Simulation summary

Compound; Space group; Case; Theory; Remark; Result
C; Fd-3m; Tc on C's site, net spin 2 μB at charge +1 and 1 μB at charge 0; DD-r²SCAN; -; "transition level above valence band (+1/0) 1.42 eV; transition level below conduction band (+1/0) 4.16 eV"
bixbyite In2O3; Ia-3; Mo on In's site next to Zn on In's site, in its lowest form at each charge; DD-r²SCAN; not checked against measurements; "transition level above valence band (+2/+1) 2.25 eV; pressure coefficient of the transition level's height above the valence band (+2/+1) -10 meV/GPa; pressure coefficient of the transition level's depth below the conduction band (+2/+1) 46 meV/GPa"
wurtzite AlN; P63mc; Ca on Al's site next to a vacancy of N, net spin 0 μB at charge 0 and 1 μB at charge -1; HISS; this method missed its lab check; "transition level above valence band (0/-1) 5.18 eV; transition level below conduction band (0/-1) 1.44 eV"
diamond cubic Si; -; substitutional In impurity paired with a substitutional Pt impurity, total magnetic moment 0 μB for q = +1 and 1 μB for q = 0; HSE; -; "transition level above valence band (+1/0) 0.40 eV; transition level below conduction band (+1/0) 0.74 eV"
YAl3N4; Cm; As on Y's site, an ordered alloy; DD-RSH-CAM; a charge may not be stable; "transition level above valence band (0/-2) 4.23 eV; transition level below conduction band (0/-2) 0.03 eV"
rock-salt PbSe; -; Ga incorporated on the Pb sublattice; HSE; "spin-orbit coupling matters here, and is left out; this method missed its lab check"; "transition level above valence band (+1/-1) 0.48 eV; transition level below conduction band (+1/-1) 0.24 eV"
β-Ga2O3; C2/m; Be on Ga's site next to Li on Ga's site, in its lowest form at each charge; r²SCAN; not checked against measurements; "transition level above valence band (-1/-2) 0.72 eV; pressure coefficient of the transition level's height above the valence band (-1/-2) -18 meV/GPa; pressure coefficient of the transition level's depth below the conduction band (-1/-2) 64 meV/GPa"
Ga7AlAs8; F-43m; Ta on Ga's site, an ordered alloy, on the 4a site with 4 As neighbours at a mean 2.46 Å; r²SCAN with HSE06 band edges; "spin-orbit coupling matters here, and is left out; less sure for a partly filled d or f shell; a charge may not be stable"; "transition level above valence band (+2/+1) 0.24 eV; transition level below conduction band (+2/+1) 1.25 eV"